gas-phase dissociative ionization e⁻ + Sb(SMe)3 → Sb(SMe)2 + SMe⁺ (rearranged) + 2 e⁻ by ωB97M-V//ωB97X-D3(BJ) (remark: not checked against measurements) => thermochemical threshold energy at 0 K 10.27 eV
electron capture by gaseous Co(OAc)$_{3}$ with loss of OAc and rearrangement of the resulting Co(OAc)$_{2}$⁻ ion by B2GP-PLYP-D3(BJ)//ωB97X-D3(BJ) (remark: not checked against measurements; spin-contaminated) => thermochemical threshold energy at 0 K 0.85 eV
gas-phase dissociative ionization e⁻ + Zr(OMe)4(PH3) → Zr(OMe)4 + PH3⁺ + 2 e⁻ by PBE0-D3(BJ)//ωB97X-D3(BJ) (remark: not checked against measurements) => thermochemical threshold energy at 0 K 9.83 eV
gas-phase ion-pair formation e⁻ + Cr(CO)5(SMe2) → Cr(CO)5⁻ + Me2S⁺ + e⁻ by r2SCAN-D4//ωB97X-D3(BJ) (remark: not checked against measurements) => thermochemical threshold energy at 0 K 7.45 eV
gas-phase dissociative ionization e⁻ + MoCl2(NMe2) → MoCl2 + NMe2⁺ (rearranged) + 2 e⁻ by CCSD(T)//ωB97X-D3(BJ) (remark: not checked against measurements) => thermochemical threshold energy at 0 K 9.25 eV
gas-phase ion-pair formation e⁻ + Sn(OH)(iPr-amd) → Sn(OH)⁻ + iPr-amd⁺ (rearranged) + e⁻, iPr-amd: N,N'-diisopropylacetamidinato by B2GP-PLYP-D3(BJ)//ωB97X-D3(BJ) (remark: not checked against measurements) => thermochemical threshold energy at 0 K 8.37 eV
gas-phase dissociative ionization e⁻ + AsMe2(OtBu) → AsMe2⁺ + OtBu + 2 e⁻ by B2GP-PLYP-D3(BJ)//ωB97X-D3(BJ) (remark: not checked against measurements) => thermochemical threshold energy at 0 K 11.01 eV
gas-phase ion-pair formation e⁻ + Pt(C2Me2)(CO)2 → Pt(C2Me2)(CO)⁻ + CO⁺ + e⁻, C2Me2: 2-butyne by r2SCAN-D4//ωB97X-D3(BJ) (remark: not checked against measurements) => thermochemical threshold energy at 0 K 14.54 eV